DFT results

r2SCAN+rVV10 predicts that the etch step *Hf + *OH + HF(g) + HF(g) → *Hf-F + HF(g) + H2O(g) (HF turning OH into H2O, with a second HF as the proton's relay) on hydroxylated monoclinic HfO2(001), with 7.6 bridging OH per nm² (1.06 nm² supercell) has a zero-point contribution to E_coads of both molecules before reaction of 0.15 eV and a zero-point vibrational energy correction to the overall reaction energy, separated reactants to separated products of 0.00 eV.
r2SCAN+rVV10 predicts that the etch step (*Ge)2Ge(OH)2 + H2O(g) + NH3(g) → (*Ge)Ge(OH)3 + *GeH + NH3(g) (H2O breaking the Ge-Ge back bond, with NH3 as the proton's relay; once the site has reacted with 1 H2O) on (2×1) Ge(100) with one hydrogen atom chemisorbed on each atom of the surface dimers (cell area 1.28 nm²) has a zero-point vibrational energy (ZPVE) correction to the coadsorption energy of the two unreacted molecules of 0.19 eV and a zero-point contribution to ΔE_rxn from separated reactants to separated products of -0.01 eV.
r2SCAN+rVV10 predicts that the etch step *Al + *OH + HCl(g) + H2O(g) → *Al-Cl + H2O(g) + H2O(g) (HCl turning OH into H2O, with H2O as the proton's relay) on hydroxylated α-Al2O3(0001), with 5.1 terminal OH and 5.1 bridging OH per nm² (1.37 nm² cell) has a zero-point vibrational energy (ZPVE) correction to the coadsorption energy of the two unreacted molecules of 0.18 eV and a zero-point contribution to ΔE_rxn from separated reactants to separated products of 0.06 eV.